Simulation summary

Compound & Space group & Case & Functional & Remark & Result \\
\hline
tetragonal Zn4AuCa5 & P4/mmm & Sr dopant on a Ca site (site 2 of 3), Sr doping level: 10% & PBEsol & - & near-Fermi-level density of states (DOS, window half-width ≈ 0.4 eV) 0.682 states/eV per atom \\
TaWCr2 & Fm-3m & neutral Ta vacancy, 32-atom cell & PBEsol & - & near-Fermi-level density of states (DOS, window half-width ≈ 0.4 eV) 0.826 states/eV per atom \\
orthorhombic NbVO4 & Pbcn & Mg dopant on a vanadium site, sublattice concentration 1/8 & HSE06 & - & near-Fermi-level density of states (DOS, window half-width ≈ 0.4 eV) 0.001 states/eV per atom; total magnetic moment per cell 13 μB; largest on-site spin moment 1.614 μB \\
cubic SnAg3 & Pm-3m & Li dopant on an Ag site, sublattice concentration 1/24 & PBEsol & doubtful & near-Fermi-level density of states (DOS, window half-width ≈ 0.4 eV) 0.285 states/eV per atom \\
tetragonal Sc5Se4 & I4/m & neutral vacancy on the Se sublattice, 27 atoms per supercell & HISS & - & near-Fermi-level density of states (DOS, window half-width ≈ 0.4 eV) 0.673 states/eV per atom \\
hexagonal scandium monotelluride & P63/mmc & In dopant on a Sc site, sublattice concentration 1/16 & HSE06 & - & near-Fermi-level density of states (DOS, window half-width ≈ 0.4 eV) 0.438 states/eV per atom \\
tetragonal Al3GaZn4Y2 & P-4m2 & neutral Y self-interstitial, 30 atoms per supercell & MVS & - & near-Fermi-level density of states (DOS, window half-width ≈ 0.4 eV) 0.270 states/eV per atom \\
Ti4AuC2As & P-6m2 & Cu substituting for Au, 1 in 4 & PBEsol & - & near-Fermi-level density of states (DOS, window half-width ≈ 0.4 eV) 0.632 states/eV per atom \\
tetragonal Ga4InAu3Ca2 & P-4m2 & neutral antisite Ca on the Au sublattice (5-fold site), 30 atoms per supercell & BEEF-vdW & - & near-Fermi-level density of states (DOS, window half-width ≈ 0.4 eV) 0.409 states/eV per atom \\
Ti2Co3NiSi4 & C222 & - & LDA & - & near-Fermi-level density of states (DOS, window half-width ≈ 0.4 eV) 0.699 states/eV per atom \\
cubic BiPtHf6 & Pm-3 & neutral antisite Bi on the Hf sublattice, 32 atoms per supercell & HSE06 & - & near-Fermi-level density of states (DOS, window half-width ≈ 0.4 eV) 0.604 states/eV per atom \\
orthorhombic Al5Rh6Hf & Cmmm & - & r2SCAN & - & near-Fermi-level density of states (DOS, window half-width ≈ 0.4 eV) 0.387 states/eV per atom \\
rhombohedral Ti3VC3N & R3m & neutral vacancy on the C sublattice (site 1 of 3), 32 atoms per supercell & r2SCAN & - & near-Fermi-level density of states (DOS, window half-width ≈ 0.4 eV) 0.342 states/eV per atom \\
hexagonal Zr3O & P6322 & Cl dopant on an O site, sublattice concentration 1/6 & r2SCAN & - & near-Fermi-level density of states (DOS, window half-width ≈ 0.4 eV) 0.642 states/eV per atom \\
cubic In2Ni6N & Fm-3m & Sn dopant on an In site, sublattice concentration 1/8 & r2SCAN & - & near-Fermi-level density of states (DOS, window half-width ≈ 0.4 eV) 0.577 states/eV per atom \\
orthorhombic NiInO3 & Pnma & - & r2SCAN & - & near-Fermi-level density of states (DOS, window half-width ≈ 0.4 eV) 0.150 states/eV per atom; spin polarization P close to the Fermi level 98.94 %; largest on-site spin moment 0.969 μB \\